InGaZnO<sub>4</sub> in the amorphous state, In atom (bonded to 6 O at 2.17 to 2.25 Å), quenched structure 4, no defects by r²SCAN with semicore states (remark: such values missed their lab check, which had only other elements; a learned potential made the glass) -> quadrupole coupling C_Q of ¹¹⁵In 172 MHz
amorphous In-Zn-O with In:Zn = 1:1, In atom (bonded to 5 O; 2.64 Å from the defect) at interstitial H (charge +1; as a hydroxyl; nearest metals In at 2.6 Å, In at 2.6 Å, In at 2.7 Å, In at 2.8 Å and In at 2.8 Å) by LAK on r²SCAN geometries (remark: such values missed their lab check, which had only other elements; a learned potential made the glass; includes a lasting rearrangement of the glass) -> quadrupole coupling C_Q of ¹¹⁵In -181 MHz
amorphous mixed oxide of indium, gallium and zinc in the atomic proportions 4:1:1, In atom (bonded to 6 O at 2.10 to 2.40 Å), quenched structure 3, no defects by r2SCAN (remark: such values missed their lab check, which had only other elements; a learned potential made the glass) -> quadrupole coupling C_Q of ¹¹⁵In 153 MHz, field-gradient asymmetry η 0.68
amorphous mixed oxide of indium, gallium and zinc in the atomic proportions 2:1:1, In atom (bonded to 6 O; 3.86 Å from the defect) at an O vacancy (charge 0; the missing O was bonded to 1 In, 1 Ga and 2 Zn; nearest metals In at 1.5 Å, Ga at 1.8 Å, Zn at 1.8 Å, Zn at 2.8 Å and Ga at 3.7 Å) by r2SCAN (remark: such values missed their lab check, which had only other elements; a learned potential made the glass) -> quadrupole coupling C_Q of ¹¹⁵In 148 MHz, field-gradient asymmetry η 0.32